Calculations on Hf on Si's site next to interstitial Na in alpha-quartz SiO2 (P3221) (in its lowest form at each charge) with DFT (r2SCAN) (remark: not checked against measurements) yield a lowest principal value of the elastic dipole (positive if it expands the crystal) (charge +1, Fermi level at the valence band top) of 2.1 eV, a middle principal value of the elastic dipole (positive if it expands the crystal) (charge +1, Fermi level at the valence band top) of 7.2 eV and a highest principal value of the elastic dipole (positive if it expands the crystal) (charge +1, Fermi level at the valence band top) of 16.0 eV.
Calculations on O on the N site paired with Be on the Al site (O_N–Be_Al) in AlN (in its lowest form at each charge) with DFT (r2SCAN) (remark: not checked against measurements) yield a lowest principal value of the elastic dipole (positive if it expands the crystal) (charge 0) of -7.4 eV, a middle principal value of the elastic dipole (positive if it expands the crystal) (charge 0) of -7.3 eV and a highest principal value of the elastic dipole (positive if it expands the crystal) (charge 0) of -0.9 eV.
Calculations on W on the Hf site paired with Mg on the Hf site (W_Hf–Mg_Hf) in monoclinic HfO₂ (in its lowest form at each charge) with hybrid DFT (HSE06) (remark: the supercell may bias an open shell's anisotropy; not checked against measurements) yield a lowest principal value of the elastic dipole (positive if it expands the crystal) (charge -1, Fermi level at the valence band top) of -9.8 eV, a middle principal value of the elastic dipole (positive if it expands the crystal) (charge -1, Fermi level at the valence band top) of -6.2 eV and a highest principal value of the elastic dipole (positive if it expands the crystal) (charge -1, Fermi level at the valence band top) of -3.4 eV.